First-principles data

When a two-dimensional crystal of ordered Sn0.5Ge0.5Se0.5S0.5 is calculated with GGA-PBEsol (remark: doubtful: it includes the strain energy of another functional's geometry), the alloy formation energy referenced to the corresponding SnGeSe2 and SnGeS2 sheets is 23.63 meV/atom.